Calculated properties

Calculations on an interstitial F atom in wurtzite gallium mononitride (charge state +1) with r²SCAN (remark: rough, as an atom is too loosely held to be harmonic; its structure depends on the supercell's size) yield a bond-stretching force constant k between F and its nearest N neighbor of 11.9 eV/Å², a bond-stretching force constant k between F and its nearest Ga neighbor of 7.0 eV/Å², a F–Ga stretching force constant for the 2nd to 3rd nearest Ga atoms of 2.5 eV/Å² and a F–N stretching force constant for the 2nd to 3rd nearest N atoms of 3.2 eV/Å².